r²SCAN gives Mo3W2Nb (space group No. 12) (+1.6% biaxial strain in the (010) plane) a longest W–neighbour distance in the first coordination sphere of 2.802 Å and an out-of-plane strain normal to (010) of -1.502 %.
PBE0@PBE predicts that TlSbO3 (space group R-3) has a calculated band gap of 4.12 eV.
LDA gives wurtzite magnesium telluride (space group No. 186) (+2.4% biaxial strain in the (11-20) plane) an average in-plane normal stress (+ tensile, − compressive) of 1.290 GPa.
PBEsol predicts that ScTlSe2 (space group R-3m) (-1.2% uniaxial strain along [0001]) (remark: doubtful: the gap is so narrow that the bands may be inverted) has an effective mass of electrons of 0.78 m_e.